Computed values

* a-InGaZnO4 model prepared by cooling at 3 K/ps, Ga atom (neighbours O at 1.81, 1.82, 1.88 and 1.92 Å; nearest metal Zn at 3.05 Å; 2.86 Å from the defect) at interstitial H (charge +1; as a hydroxyl; nearest metals Zn at 2.5 Å, In at 2.6 Å, Ga at 2.9 Å, Zn at 2.9 Å and Zn at 3.1 Å): HSE06 ΔSCF on r2SCAN geometries (remark: not checked against measurements; a learned potential made the glass; includes a lasting rearrangement of the glass; without the cell's charged background, about 0.2 eV higher per unit of positive charge) Ga 2p core-level binding energy shift relative to the Ga average in the defect-free film 0.09 eV